Q: What does r2SCAN+rVV10 give for the band of the antisymmetric Si-O stretch of O bonded to two Si (one mode per cell) at the reacting site before the step O-H* + O-SiCl3* → (O)2SiCl2* + HCl (earlier: SiCl4 binds at O-H and loses Cl as HCl) on amorphous SiO2 with 4.1 OH per nm² (1.5 nm² cell) (remark: one small patch, and a learned potential made the glass)?
A: The average length of the stretching bonds is 1.622 Å, the Cartesian force constant of the bonded pair projected onto the bond axis is 25.6 eV/Å² and the contribution of the assigned motion to the band is 68 %.

Q: What does r2SCAN give for the recoil ejection of Ge from the surface of pristine (100)-oriented Si$_{0.5}$Ge$_{0.5}$ surface with p(2×2)-ordered asymmetric dimers (kick 50° from the outward normal at a random open azimuth to the Ge atom, which has 2 Ge-Ge and 1 Ge-Si bonds to the surface and is outermost, 1.22 nm² cell at 0 K) (remark: not checked against measurements)?
A: The ΔE for removal of neutral Ge to infinity (all atoms frozen) is 5.47 eV.

Task: estimate the r2SCAN with semicore states result for an O atom (bonded to 2 In and 1 Zn at 1.89 to 2.05 Å) (the lower in coupling of 2 such) in non-crystalline In–Ga–Zn oxide with [In]:[Ga]:[Zn] = 4:2:3 (undefected host, quenched structure no. 3) (remark: such values missed their lab check; a learned potential made the glass).
Answer: ¹⁷O quadrupole coupling C_Q (eQV_zz/h) -5.26 MHz

Task: estimate the harmonic transition-state theory on optB88-vdW//rev-vdW-DF2 result for the reaction Mo((CH3)3CN)2Cl2* → Mo((CH3)3CN)Cl2* + (CH3)3CN* on Mo(110) (remark: the same calculation in rev-vdW-DF2 missed its lab check on barriers; a bond is so stretched that an adsorbate may be little more than its pieces; the barrier may be far too high, as the path may not begin at the reactant's lowest pose; it probably has a faster way to split; further bonds break past the saddle).
Answer: base-10 logarithm of the per-site reverse rate constant in s⁻¹ at 300 °C and unit coverages 3.3

Q: What does LAK on r2SCAN geometries give for a Ga atom (neighbours O at 1.84, 1.85, 1.86 and 1.95 Å; nearest metal Ga at 3.20 Å; 1.86 Å from the defect) at an O vacancy (charge +2; the missing O was bonded to 1 In and 2 Ga; nearest metals Ga at 1.9 Å, Ga at 2.0 Å, In at 2.4 Å, Ga at 3.3 Å and Ga at 3.5 Å) in low-density a-InGaZnO$_4$ model with ρ = 4.75 g·cm⁻³ (remark: such values missed their lab check; a learned potential made the glass)?
A: The C_Q(⁷¹Ga) is 18.1 MHz and the asymmetry η$_Q$ of the quadrupole coupling tensor is 0.52.

Q: What does PBEsol give for the band of the bend of NH bonded to Al and Hf (mixed with the rock of NH2 bonded to Al; the lower in wavenumber of 2 such; one mode per cell) at the reacting site after the step N-H* + Hf(NMe2)4 → N-Hf(NMe2)3* + HNMe2 on AlN(10$\bar{1}$0) fully covered with Al–NH$_2$ and N–H groups (one adsorbate per top-layer Al or N) (cell area 0.9 nm²) (remark: not checked against measurements; the product may have lower forms)?
A: The infrared band strength per cell for out-of-plane polarisation is 1.1 km/mol.

Task: estimate the RPBE//r2SCAN+rVV10 result for the reaction SiH2Cl* → SiH2* + Cl* (decomposition of an adsorbed fragment; the group's Cl moves to a surface Ge atom that is three or more bonds from its site, and its Si atom bonds to a surface Ge atom that is two bonds from its site) at the two atoms of one dimer (Ge-SiH2Cl and Ge-Cl) on clean Ge(001)-(2×1) apart from the reaction site (2.56 nm² surface cell) (remark: not checked against measurements).
Answer: reaction energy for forming the product at the most favorable site found 0.14 eV

Task: estimate the PBE0-D3(BJ)//ωB97X-D3(BJ) result for TaO(g) + e⁻ → Ta⁻(g) + O(g) (remark: not checked against measurements; includes a large, rough spin-orbit shift; an atom's spin-orbit lowering may be too small).
Answer: thermodynamic threshold energy at 0 K 7.62 eV

Task: estimate the HSE06 on r2SCAN geometries result for a Ga atom (bonded to 4 O; 3.44 Å from the defect) at an O vacancy holding one H (charge -1; as H on metal; the missing O was bonded to 2 Ga and 2 Zn; nearest metals Ga at 1.8 Å, Zn at 2.6 Å, Zn at 2.8 Å, Zn at 3.3 Å and Zn at 3.4 Å) in gallium zinc oxide (amorphous, 1 Ga per 2 Zn) (remark: such values missed their lab check; a learned potential made the glass; metals trap two of the electrons, and in HSE06 such forms are almost never as stable as charge +1; includes a lasting rearrangement of the glass).
Answer: C_Q(⁷¹Ga) 29.7 MHz

Q: What does r2SCAN+rVV10 give for the reaction Ru(EtCp)(dmpd) → C14H19Ru* + H* (by C-H scission; Ru(EtCp)(dmpd) = (2,4-dimethylpentadienyl)(ethylcyclopentadienyl)ruthenium) at a full inhibitor layer of bis(dimethylamino)dimethylsilane (bound by SiMe2(NMe2)2 → SiC6H17N2* + ½ H2; 1.9 per nm²) on clean (0001) surface of ruthenium (1.57 nm² supercell) (remark: an unconfirmed saddle; the inhibitors move aside, over an unknown barrier)?
A: The partial charge of the reacting Ru atom at the transition state from Bader analysis is 0.05 e, the partial charge of the reacting C atom at the transition state from Bader analysis is -0.14 e and the partial charge of the reacting H atom at the transition state from Bader analysis is -0.04 e.

Q: What does PBEsol + non-self-consistent spin-orbit coupling on rescaled r2SCAN geometries give for a free-standing 0.9 nm thick (0001) film of Pd$_2$Si [P$\bar{6}$2m, #189] (5-atomic-layer slab, Pd/Si-terminated on both sides with an as-cut spacing of 1.75 Å to the next Pd/Si layer, transport along [1$\bar{1}$00] at 300 K) (remark: not checked against measurements)?
A: The ballistic electrical conductance per unit transverse length is 3.77 G₀/nm, the ballistic conductance per unit area is 0.329 ×10¹⁵ S/m², the ballistic conductance per area normalized to the bulk value is 0.960 and the ratio of electrical conductivity to that of the bulk for a common constant relaxation time is 0.917.

Task: estimate the transition-state theory on HSE06-D3(BJ)//r2SCAN+rVV10 result for the reaction O-H* + Mo(NtBu)2(NMe2)2 → O-Mo(NtBu)2(NMe2)* + HNMe2 (Mo(NtBu)2(NMe2)2 = bis(tert-butylimido)bis(dimethylamido)molybdenum) on a-Ta$_2$O$_5$ (4.7 OH/nm²) (1.27 nm² slab cell, gas phase at 10 Pa) (remark: r2SCAN+rVV10 missed its lab check on sticking probabilities; a lower, reacted state exists; an upper limit; no saddle was found; one patch of a glass that a learned potential made; the slab has a lower form).
Answer: log10 of the reaction probability per impingement at T = 250 °C 0.0

Task: estimate the RPBE + defect scattering theory result for interstitial O in CoSi [P213] (remark: not checked against measurements; only the initial slope, as a whole at.% may add far less; it's magnetic in only some functionals; may not be converged with the cell's size).
Answer: residual resistivity increase per at.% of defects, dilute limit 657 μΩ cm per at.%

Task: estimate the HSE06 result for an undercoordinated Si atom with two Si neighbours and one O neighbour near the interface of an Al-doped HfO$_2$/SiO$_2$ stack on Si(001) (in the silicon, 0.6 Å away from interface 1 with SiO$_2$, top (001) face) (remark: one site in one model).
Answer: total spin magnetic moment (q = 0) 1 μB, nearest-neighbor distance of the Si atom, to O, charge state 0 1.645 Å, IAO-based partial atomic charge on Si at total charge 0 0.55 e and largest local magnetic moment by Hirshfeld analysis, on Si, charge state 0 0.59 μB

Task: estimate the LDA result for a superlattice of alternating (111) layers of perovskite SrTiO$_3$ and SrZrO$_3$ (cation planes per layer: 1/1, cell: stress-free, space group: P21/c, axes: pseudocubic a ≤ b ≤ c, T: 0 K, single domain, constant strain) (remark: the same calculation in r2SCAN+rVV10 missed its lab check; omits the quantum motion that keeps real SrTiO3 non-polar).
Answer: dielectric constant perpendicular to the layers from a finite difference between ±1 MV/cm 56.8, polarization change ΔP$_⊥$ under 1 MV/cm applied normal to the layers 4.94 μC/cm² and energy stored per unit volume at 1 MV/cm along the layer normal 2.45 J/cm³

Q: What does r2SCAN+rVV10 give for monoclinic (P21/c) ZrO2 with Sc on 6.25% of the cation sites and Mo on 3.12% of the cation sites (stress-free, one quasi-random Zr29Sc2MoO64 cell) (remark: not checked against measurements)?
A: The shortest cell edge in the pseudocubic setting is 5.117 Å, the intermediate pseudocubic lattice constant is 5.220 Å and the long-axis lattice parameter of the pseudocubic cell is 5.283 Å.

Task: estimate the r2SCAN result for an O atom (bonded to 4 Ga; 3.47 Å from the defect) at an O vacancy holding two H (charge +2; as one H on metal and a hydroxyl; the missing O was bonded to 3 Ga; nearest metals Ga at 1.8 Å, Ga at 2.4 Å, Ga at 2.8 Å, Ga at 2.9 Å and Ga at 3.1 Å) in amorphous In-Ga-Zn oxide (In:Ga:Zn = 1:4:1) (remark: such values missed their lab check; a learned potential made the glass).
Answer: ¹⁷O quadrupole coupling C_Q (eQV_zz/h) 3.20 MHz and asymmetry η$_Q$ of the quadrupole coupling tensor 0.70

Q: What does BEEF-vdW on rescaled rev-vdW-DF2 geometries give for P_Mo defect 2.4 Å beneath the Si-terminated hexagonal MoSi$_2$(10$\bar{1}$1) surface (P does not stay on-site when relaxed) (remark: the same calculation in rev-vdW-DF2 missed its lab check on pure metals; metastable, as a structure with a displaced host atom lies lower)?
A: The ΔE$_{sub}$ (P from PH$_3$(g) − 3/2 H$_2$(g), Mo to Mo(s)) is 2.89 eV and the E$_{segr}$ from a like site at 4.6 Å depth to this site (negative if exothermic) is -1.31 eV.

Q: What does HSE06 on r2SCAN geometries give for an H atom (of a hydroxyl; nearest O at 0.968 and 2.18 Å; its O has Zn at 1.98 Å (which has 4 O), Zn at 2.15 Å (5 O), In at 2.30 Å (5 O)) at interstitial H (charge -1; as a hydroxyl; nearest metals Zn at 2.3 Å, Zn at 2.5 Å, In at 2.7 Å, In at 2.9 Å and In at 2.9 Å) in indium zinc oxide (amorphous, 2 In per 1 Zn) (remark: such values missed their lab check, which had only other elements; a learned potential made the glass; it may ionize in a larger cell; metals trap two of the electrons, and in HSE06 such forms are almost never as stable as charge +1; includes a lasting rearrangement of the glass)?
A: The ²H QCC (C_Q) is 0.294 MHz and the asymmetry η$_Q$ of the quadrupole coupling tensor is 0.01.

Q: What does HSE06 on r2SCAN+rVV10 geometries give for Si:Hf$_{0.5}$Zr$_{0.5}$O$_2$ in the antipolar Pbca phase, 6.25 cation% Si (epitaxially strained to the (111) plane of the polar phase at -2% biaxial strain, in its own lowest-energy orientation, single Hf$_{15}$Zr$_{15}$Si$_2$O$_{64}$ SQS) (remark: not checked against measurements)?
A: The highest occupied state relative to that of the polar Pca2_1 film (anion alignment) is 0.19 eV and the conduction-band-minimum shift from the polar Pca21 film's value, anion-aligned is -0.23 eV.

Task: estimate the r2SCAN-D4//ωB97X-D3(BJ) result for the gas-phase electron-impact dissociative ionization NbO$_2$Br + e⁻ → Br⁺ + NbO$_2$ + 2e⁻ (remark: not checked against measurements).
Answer: thermodynamic threshold energy at 0 K 15.93 eV

Task: estimate the LDA result for rutile TiO2 with 2 Al for Ti and 1 O vacancy in 16 formula units (lowest arrangement found, (110) film clamped to the lattice of IrO2, space group Cm, the ideal rutile cell's axes a ≤ b) (remark: the same calculation in r2SCAN+rVV10 missed its lab check; the rutile cell can't hold a distortion that may lower it; for one orientation of the dopants; the cell is polar, so this may be a frozen ferroelectric's response; r2SCAN+rVV10 missed a lab check of how strain shifts anatase's soft mode; undoped rutile TiO2 comes out much too soft).
Answer: soft-mode frequency along the a axis 56 cm⁻¹, b-axis soft-mode frequency 56 cm⁻¹, soft-mode frequency (E ∥ c) 85 cm⁻¹, soft-mode dielectric strength normalised to the sum over all polar phonons (E ∥ a) 0.18, soft-mode fraction of the ionic dielectric constant along b 0.18 and soft-mode fraction of the ionic dielectric constant along c 0.10

Task: estimate the PBEsol result for a single W adatom on bare GaAs(110) (including any reaction with the surface) (remark: the same calculation in r2SCAN+rVV10 missed its lab check; it reacts with the surface, and a lower structure may well be missing).
Answer: atomic binding energy to the surface, referenced to the atom in vacuum (positive if bound) 4.95 eV

Q: What does r2SCAN give for Ge$_{\mathrm{i}}$ in Si (total magnetic moment 1 μB for q = +1 and 0 μB for q = 0, metastable configuration at q = 0) (remark: one charge is never the lowest (negative U); this method missed its lab check)?
A: The (+/0) donor level above the valence band is 0.57 eV and the (+/0) donor level below the conduction band is 0.20 eV.